Calculated properties

hybrid DFT (HSE06) gives HfPo [P63/mmc] (remark: without LO-TO splitting) a top zone-centre optical mode of 141 cm-1.